Simulation summary

formula & symmetry & theory & remark & alloy formation enthalpy from the Cm parent compounds In₂AlPSb₂ and In₂GaPSb₂ [meV atom⁻¹] \\
\hline
In₄AlGaP₂Sb₄ & #1 & MS2 & doubtful: it includes the strain energy of another functional's geometry & 0.317 \\